We ran r2SCAN+rVV10 on an unsupported (001) nanosheet comprising 6 cationic layers of orthorhombic Pca21-ZrO2 (c-axis polarization, 1×2 cell (53 Å²) containing 1 O vacancy and 1 Mg in place of Zr, the dopants in the outermost cation plane on the P− side, with 2 OH⁻ adsorbed on P+ and 2 H⁺ on P−) (remark: not checked against measurements) and found that its mean doping-induced bond-vector change in cation layer 1 from the positive polar face is 0.01 angstrom, its mean doping-induced bond-vector change in cation layer 2 from the positive polar face is 0.01 angstrom, its mean doping-induced bond-vector change in cation layer 3 from the positive polar face is 0.02 angstrom, its mean doping-induced bond-vector change in cation layer 4 from the positive polar face is 0.07 angstrom, its mean doping-induced bond-vector change in cation layer 5 from the positive polar face is 0.28 angstrom and its mean doping-induced bond-vector change in cation layer 6 from the positive polar face is 0.41 angstrom.

When a free-standing (111) slab of monoclinic (P21/c) HfO2 with 6 cation layers (no adsorbates, 1 Si_Hf per 49 Å² supercell, dopants in the outermost cation plane) is calculated with r2SCAN+rVV10 (remark: not checked against measurements), the average change in bond vectors upon doping, cation layer 1 counted from the surface near the dopants is 0.60 angstrom, the average change in bond vectors upon doping, cation layer 2 counted from the surface near the dopants is 0.14 angstrom, the average change in bond vectors upon doping, cation layer 3 counted from the surface near the dopants is 0.05 angstrom, the average change in bond vectors upon doping, cation layer 4 counted from the surface near the dopants is 0.03 angstrom, the average change in bond vectors upon doping, cation layer 5 counted from the surface near the dopants is 0.01 angstrom and the average change in bond vectors upon doping, cation layer 6 counted from the surface near the dopants is 0.01 angstrom.

We ran r2SCAN+rVV10 on an unsupported (100) nanosheet comprising 6 cationic layers of orthorhombic Pca21-HfO2 (polarization along c, 1×2 supercell of 51 Å², unpassivated, 2 Lu on Hf sites plus 1 V_O, dopants in the central layers) (remark: not checked against measurements; the doped film is only metastable) and found that its mean doping-induced bond-vector change in cation layer 1 from the surface, averaged over both faces is 0.18 angstrom, its mean doping-induced bond-vector change in cation layer 2 from the surface, averaged over both faces is 0.22 angstrom and its mean doping-induced bond-vector change in cation layer 3 from the surface, averaged over both faces is 0.22 angstrom.

We ran r2SCAN+rVV10 on a free-standing (111) film of 6 cation layers cut from monoclinic (P21/c) Hf0.5Zr0.5O2 (Hf and Zr in alternate planes, bare, doped with 2 Gd for Hf and 1 O vacancy per 49 Å² cell, dopants in the middle layers) (remark: not checked against measurements) and found that its mean doping-induced bond-vector change in cation layer 1 from the surface, averaged over both faces is 0.06 angstrom, its mean doping-induced bond-vector change in cation layer 2 from the surface, averaged over both faces is 0.11 angstrom and its mean doping-induced bond-vector change in cation layer 3 from the surface, averaged over both faces is 0.31 angstrom.

We ran r2SCAN+rVV10 on a free-standing (-111) slab of monoclinic (P21/c) ZrO2 with 6 cation layers (bare, defects per 44 Å²: 2 In on Zr and 1 V_O, dopant position: cation layer 2 (surface = 1)) (remark: not checked against measurements; includes a move of the O vacancy to the surface) and found that its average change in bond vectors upon doping, cation layer 1 counted from the surface near the dopants is 0.82 angstrom, its average change in bond vectors upon doping, cation layer 2 counted from the surface near the dopants is 0.36 angstrom, its average change in bond vectors upon doping, cation layer 3 counted from the surface near the dopants is 0.16 angstrom, its average change in bond vectors upon doping, cation layer 4 counted from the surface near the dopants is 0.09 angstrom, its average change in bond vectors upon doping, cation layer 5 counted from the surface near the dopants is 0.05 angstrom and its average change in bond vectors upon doping, cation layer 6 counted from the surface near the dopants is 0.04 angstrom.

We ran r2SCAN+rVV10 on a free-standing (-111) slab of monoclinic (P21/c) HfO2 with 6 cation layers (with 2 H2O taken up on each face, doped with 1 La for Hf and 1 interstitial H per 44 Å² cell, dopants in the second cation layer) (remark: not checked against measurements) and found that its average change in bond vectors upon doping, cation layer 1 counted from the surface near the dopants is 0.13 angstrom, its average change in bond vectors upon doping, cation layer 2 counted from the surface near the dopants is 0.20 angstrom, its average change in bond vectors upon doping, cation layer 3 counted from the surface near the dopants is 0.05 angstrom, its average change in bond vectors upon doping, cation layer 4 counted from the surface near the dopants is 0.02 angstrom, its average change in bond vectors upon doping, cation layer 5 counted from the surface near the dopants is 0.01 angstrom and its average change in bond vectors upon doping, cation layer 6 counted from the surface near the dopants is 0.01 angstrom.

When a freestanding (111)-oriented cubic fluorite CeO2 (Fm-3m) film 6 cation layers thick (p(1×2), clean surfaces, 2 La on Ce sites plus 1 O vacancy per 102 Å², dopants one cation layer below the surface) is calculated with r2SCAN+rVV10 (remark: not checked against measurements), the average change in bond vectors upon doping, cation layer 1 counted from the surface near the dopants is 0.26 angstrom, the average change in bond vectors upon doping, cation layer 2 counted from the surface near the dopants is 0.15 angstrom, the average change in bond vectors upon doping, cation layer 3 counted from the surface near the dopants is 0.03 angstrom, the average change in bond vectors upon doping, cation layer 4 counted from the surface near the dopants is 0.01 angstrom, the average change in bond vectors upon doping, cation layer 5 counted from the surface near the dopants is 0.00 angstrom and the average change in bond vectors upon doping, cation layer 6 counted from the surface near the dopants is 0.00 angstrom.

We ran r2SCAN+rVV10 on a free-standing (-111) film of 6 cation layers cut from monoclinic (P21/c) Hf0.5Zr0.5O2 (Hf and Zr in alternate planes, bare, doped with 2 Sc for Hf and 1 O vacancy per 44 Å² cell, dopants in the outermost cation layer) (remark: not checked against measurements) and found that its average change in bond vectors upon doping, cation layer 1 counted from the surface near the dopants is 0.37 angstrom, its average change in bond vectors upon doping, cation layer 2 counted from the surface near the dopants is 0.06 angstrom, its average change in bond vectors upon doping, cation layer 3 counted from the surface near the dopants is 0.02 angstrom, its average change in bond vectors upon doping, cation layer 4 counted from the surface near the dopants is 0.01 angstrom, its average change in bond vectors upon doping, cation layer 5 counted from the surface near the dopants is 0.00 angstrom and its average change in bond vectors upon doping, cation layer 6 counted from the surface near the dopants is 0.00 angstrom.

When an unsupported (100) nanosheet comprising 6 cationic layers of orthorhombic Pca21-Hf0.5Zr0.5O2 (P ∥ c, alternating Hf/Zr planes, 1×2 supercell, unpassivated, 2 In_Hf + 1 V_O per 51 Å² cell, dopants in the subsurface cation layer of the face with the lower pre-doping vacuum level) is calculated with r2SCAN+rVV10 (remark: not checked against measurements), the layer-resolved mean bond-vector change on doping, cation layer 1 from the higher-E_vac face of the pristine film is 0.01 angstrom, the layer-resolved mean bond-vector change on doping, cation layer 2 from the higher-E_vac face of the pristine film is 0.02 angstrom, the layer-resolved mean bond-vector change on doping, cation layer 3 from the higher-E_vac face of the pristine film is 0.03 angstrom, the layer-resolved mean bond-vector change on doping, cation layer 4 from the higher-E_vac face of the pristine film is 0.11 angstrom, the layer-resolved mean bond-vector change on doping, cation layer 5 from the higher-E_vac face of the pristine film is 0.37 angstrom and the layer-resolved mean bond-vector change on doping, cation layer 6 from the higher-E_vac face of the pristine film is 0.56 angstrom.

When an unsupported (100) nanosheet comprising 6 cationic layers of orthorhombic Pca21-HfO2 (polar axis c, 1×2 cell, bare, doped with 1 Y for Hf and 1 interstitial H per 51 Å² cell, dopants in the middle layers) is calculated with r2SCAN+rVV10 (remark: not checked against measurements; the doped film is only metastable), the mean doping-induced bond-vector change in cation layer 1 from the surface, averaged over both faces is 0.09 angstrom, the mean doping-induced bond-vector change in cation layer 2 from the surface, averaged over both faces is 0.12 angstrom and the mean doping-induced bond-vector change in cation layer 3 from the surface, averaged over both faces is 0.12 angstrom.

When a free-standing (-111) film of 6 cation layers cut from monoclinic (P21/c) ZrO2 (with 2 H2O taken up on each face, doped with 1 Sr for Zr and 1 O vacancy per 44 Å² cell, dopants in the middle layers) is calculated with r2SCAN+rVV10 (remark: not checked against measurements), the mean doping-induced bond-vector change in cation layer 1 from the surface, averaged over both faces is 0.05 angstrom, the mean doping-induced bond-vector change in cation layer 2 from the surface, averaged over both faces is 0.09 angstrom and the mean doping-induced bond-vector change in cation layer 3 from the surface, averaged over both faces is 0.35 angstrom.

When an unsupported (10-10) nanosheet of 6 cation layers taken from the wurtzite polymorph of AlN (P6_3mc) (3×2, bare, 1 Sc for Al per cell (92 Å²), dopants in the topmost cation layer) is calculated with r2SCAN+rVV10 (remark: not checked against measurements), the average change in bond vectors upon doping, cation layer 1 counted from the surface near the dopants is 0.07 angstrom, the average change in bond vectors upon doping, cation layer 2 counted from the surface near the dopants is 0.02 angstrom, the average change in bond vectors upon doping, cation layer 3 counted from the surface near the dopants is 0.00 angstrom, the average change in bond vectors upon doping, cation layer 4 counted from the surface near the dopants is 0.00 angstrom, the average change in bond vectors upon doping, cation layer 5 counted from the surface near the dopants is 0.00 angstrom and the average change in bond vectors upon doping, cation layer 6 counted from the surface near the dopants is 0.00 angstrom.

We ran r2SCAN+rVV10 on an unsupported (100) nanosheet comprising 6 cationic layers of orthorhombic Pca21-HfO2 (Ca-doped in the outermost cation plane, 1 Hf replaced and 1 O removed per 1×2 cell of 51 Å², no adsorbates, polar axis c) (remark: not checked against measurements; the doped film is only metastable) and found that its average change in bond vectors upon doping, cation layer 1 counted from the surface near the dopants is 0.73 angstrom, its average change in bond vectors upon doping, cation layer 2 counted from the surface near the dopants is 0.31 angstrom, its average change in bond vectors upon doping, cation layer 3 counted from the surface near the dopants is 0.10 angstrom, its average change in bond vectors upon doping, cation layer 4 counted from the surface near the dopants is 0.03 angstrom, its average change in bond vectors upon doping, cation layer 5 counted from the surface near the dopants is 0.02 angstrom and its average change in bond vectors upon doping, cation layer 6 counted from the surface near the dopants is 0.01 angstrom.

We ran r2SCAN+rVV10 on a freestanding (111)-oriented cubic fluorite CeO2 (Fm-3m) film 6 cation layers thick (p(1×2), clean surfaces, 2 Y on Ce sites plus 1 O vacancy per 102 Å², dopants one cation layer below the surface) (remark: not checked against measurements) and found that its average change in bond vectors upon doping, cation layer 1 counted from the surface near the dopants is 0.25 angstrom, its average change in bond vectors upon doping, cation layer 2 counted from the surface near the dopants is 0.13 angstrom, its average change in bond vectors upon doping, cation layer 3 counted from the surface near the dopants is 0.03 angstrom, its average change in bond vectors upon doping, cation layer 4 counted from the surface near the dopants is 0.01 angstrom, its average change in bond vectors upon doping, cation layer 5 counted from the surface near the dopants is 0.00 angstrom and its average change in bond vectors upon doping, cation layer 6 counted from the surface near the dopants is 0.00 angstrom.

When an unsupported (0001) nanosheet of 7 cation layers taken from the wurtzite polymorph of ZnO (P6_3mc) (2×2 cell of 36 Å², terminated by 2 OH⁻ (positive face) and 2 H⁺ (negative face), with 1 Zn replaced by Mg in the surface cation layer at the positive face) is calculated with r2SCAN+rVV10 (remark: not checked against measurements), the mean doping-induced bond-vector change in cation layer 1 from the positive polar face is 0.06 angstrom, the mean doping-induced bond-vector change in cation layer 2 from the positive polar face is 0.01 angstrom, the mean doping-induced bond-vector change in cation layer 3 from the positive polar face is 0.00 angstrom, the mean doping-induced bond-vector change in cation layer 4 from the positive polar face is 0.00 angstrom, the mean doping-induced bond-vector change in cation layer 5 from the positive polar face is 0.00 angstrom and the mean doping-induced bond-vector change in cation layer 6 from the positive polar face is 0.00 angstrom.